DFT results

Q: What does HSE12s give for monoclinic In₂Cu₇FeMg₂ (space group P2₁, no. 4) (mid pair)?
A: The density of states within about 0.4 eV of the Fermi level is 0.315 states/eV per atom, the spin polarisation near the Fermi level is 2.48 %, the net spin moment of the cell is 6.751 μB and the largest spin moment on one atom is 3.577 μB.

Task: estimate the PBEsol result for a neutral nickel-on-gold antisite in rhombohedral Sn₂Ni₃Au₂ (space group R3̄m, no. 166) (28-atom host supercell).
Answer: density of states within about 0.4 eV of the Fermi level 0.557 states/eV per atom

Task: estimate the r2SCAN result for a substitutional oxygen impurity at the nitrogen site (site 1 of 3) in hexagonal Nb₆TaC₂N₅ (space group P6̄m2, no. 187) (20% O-doped).
Answer: lattice constant a 2.974 Å, lattice constant c 20.25 Å, mean distance from the doped site to its 6 nearest neighbours 2.296 Å and change in volume per atom 0.496 %

Task: estimate the PBEsol result for Nb4Co2Ag (space group Cmmm).
Answer: bulk modulus 210 GPa

Q: What does r2SCAN give for V substituting for Mn in AlB2-type MnB2 (space group P6/mmm) (1 in 8)?
A: The lattice constant a is 3.008 Å, the lattice constant c is 3.025 Å, the mean distance from the doped site to its 12 nearest neighbours is 2.300 Å and the change in volume per atom is -0.001 %.

Task: estimate the HISS result for a film, in (100) orientation, of In₂Sr₂O₅ (around 14 Å in thickness, indices relative to the ordered structure's axes, outermost Sr exchanged for Ba).
Answer: electron affinity 1.18 eV

Task: estimate the LDA result for monoclinic NbZrSe₂Te₂ (space group P2/m, no. 10).
Answer: density of states within about 0.4 eV of the Fermi level 0.559 states/eV per atom

Task: estimate the vdW-DF-cx result for cubic Al₂Ir₆B (111) (space group Fm3̄m, no. 225) (t_film = 13.6 Å) (remark: doubtful: it includes the strain energy of another functional's geometry).
Answer: surface energy 2.84 J/m²